Within r2SCAN, WMnB (Pnma, #62) is found to have a ρλ along the worst axis of 24.7 ×10⁻¹⁶ Ω m² and a spin polarization of the current of -18 %.
Within r²SCAN shifted to the HSE06 gap, LiTlPtF6 (P-31c, #163) is found to have a direct optical absorption onset E_onset at 1 μm⁻¹ of 4.18 eV, a calculated energy difference ΔE (absorption onset minus band gap) of 0.04 eV, a direct optical absorption onset E_onset at 10 μm⁻¹ of 4.29 eV, a direct optical absorption coefficient α at λ = 589 nm of 0.00 per μm and an ideal solar conversion efficiency of a 0.5 micron thick PV cell without phonon-assisted absorption of 0.0 %.
CuBSe2 (Pna2_1, #33) was studied in r2SCAN, where its hole effective mass along the a axis equals 0.25 mₑ, its hole effective mass along the b axis equals 1.2 mₑ and its hole effective mass along the c axis equals 1.3 mₑ.
Within r2SCAN, Rh2ZrIn (I4/mmm, #139) is found to have a Rh 4d PDOS at E_F (states/eV/Rh atom) of 0.25, a Zr 4d PDOS at E_F (states/eV/Zr atom) of 0.35, an In 5s PDOS at E_F (states/eV/In atom) of 0.014 and an In 5p PDOS at E_F (states/eV/In atom) of 0.23.
Rb2IrO2F4 (C2/m, #12) was studied in r²SCAN shifted to the HSE06 gap, where its calculated energy difference ΔE (absorption onset minus band gap) equals 0.06 eV, its direct optical absorption onset E_onset at 10 μm⁻¹ equals 1.87 eV, its direct optical absorption coefficient α at λ = 589 nm equals 0.30 per μm and its ideal solar conversion efficiency of a 0.5 micron thick PV cell without phonon-assisted absorption equals 8.4 %.
SrAg2GaAl (P4/nmm, #129) was studied in r2SCAN, where its CIELAB lightness L* equals 90, its redness (a*) equals -3, its CIELAB b* equals 6 and its CIELAB chroma C* equals 7.
Within HSE06 + SOC, CdZnSn2Sb4 (I-4) is found to have a minimum electron effective mass m*_e,min over all directions of 0.021 mₑ, an electron effective mass along the heaviest direction of 0.022 mₑ, an electron density-of-states effective mass of 0.016 mₑ, an electron effective density of states (Nc) at 300 K of 5.2e+16 cm⁻³, an effective mass of holes of 0.30 mₑ and a valence band DOS mass of 0.37 mₑ.
Within r2SCAN, CaPt2Al (Pmmn, #59) is found to have a C11 of 169 GPa, a C12 of 52.0 GPa, a C13 of 43.5 GPa, a C22 of 107 GPa, a C23 of 50.3 GPa and a C33 of 92.8 GPa.